- reaction Mo(acac)3* + H* → Mo(acac)2* + Hacac* on Mo(110), Hacac: acetylacetone (enol), acac: acetylacetonate: rev-vdW-DF2 (remark: this method missed its lab check; the saddle is only one stage's, and another may be higher; a much lower path may exist; DFT didn't follow the whole path) energy barrier measured from the isolated adsorbed reactants 2.19 eV